DFT results

low-cristobalite SiO2(101) (single-silanol coverage: 4.9 nm⁻²), band of the umbrella of CH3 bonded to O (2 modes per cell) at the reacting site after the step O-Hf(OMe)3* → O-HfH(OMe)2* + H2C=O (earlier: Hf(OMe)4 monomer binds at O-H and loses OMe as MeOH), cell covering 1.6 square nanometres / r2SCAN+rVV10 (remark: not checked against measurements; the product may have lower forms) / IR intensity per cell from the dynamic dipole normal to the surface: 0.6 km/mol
clean Si(001)-(2×1) surface, band of the antisymmetric deformation of CH3 bonded to Si (2 modes per cell) at the reacting site after the step SiH3CH3(g) → SiH2CH3* + H* (at neighbouring atoms of two dimers in one row (bare Si and bare Ge)), cell covering 2.4 square nanometres / DFT (PBEsol) (remark: not checked against measurements; the product may have lower forms) / IR intensity per cell from the dynamic dipole normal to the surface: 0.1 km/mol